First-principles data

formula; case; method; remark; shortest C(adsorbate)-Pt(surface) bond length [Å]
Pt(MeCp)Me3 adsorbed on bare Pt(111); intact molecule, surface coverage 0.94 nm^-2; rev-vdW-DF2; partly dissociated, with a bond stretched by over 18%; 2.13